Crystal  Symmetry  Functional  Result
Mg10LaCa  Pmmm, No. 47  r2SCAN meta-GGA  Ca 3d partial density of states at the Fermi level per eV per Ca atom 0.66; La 5d partial density of states at the Fermi level per eV per La atom 1.63; La 4f partial density of states at the Fermi level per eV per La atom 0.090
Sr2MgNi2  Immm  r2SCAN meta-GGA  Sr 4d partial density of states at the Fermi level per eV per Sr atom 0.43; Ni 3d partial density of states at the Fermi level per eV per Ni atom 0.47
Zr3CP  Cmcm  r2SCAN meta-GGA  Zr 4d partial density of states at the Fermi level per eV per Zr atom 0.55; C 2p partial density of states at the Fermi level per eV per C atom 0.079; P 3p partial density of states at the Fermi level per eV per P atom 0.059
MnWB  Pmma, No. 51  r2SCAN meta-GGA  W 5d partial density of states at the Fermi level per eV per W atom 0.46; Mn 3d partial density of states at the Fermi level per eV per Mn atom 0.75; B 2p partial density of states at the Fermi level per eV per B atom 0.078